NiRb₂Br₅ (100) surface [I4mm], film thickness 7.4 Å
functional: HISS
electron affinity: 6.09 eV

Ag₂CaSrAs₂ [P3̄m1], neutral silver antisite on the arsenic site (Ag_As), relative to the pure elements, supercell of 24 atoms
functional: DFT (r2SCAN)
remark: doubtful
energy of formation: 2.51 eV

Rh₂MgSrGe₂ [P4mm], neutral rhodium-site vacancy (V_Rh), 24 atoms per supercell
functional: r2SCAN+D3(BJ)-ATM
N(E) within ~0.4 eV of EF: 0.408 states/eV per atom

Zr₄YO₉ [P1], neutral oxygen-site vacancy (V_O) (site 2 of 9), relative to the pure elements, supercell of 28 atoms
functional: MACE-MPA-0 (machine-learned potential)
energy of formation: 6.46 eV